Calculated properties

## SnS-type Sn2STe monolayer, SnS side up and SnTe side down, polar initial guess, then relaxed
DFT-LDA results
remark: not checked against measurements
effective charge from the dipole moment per metal atom divided by its polar displacement: 4.9 e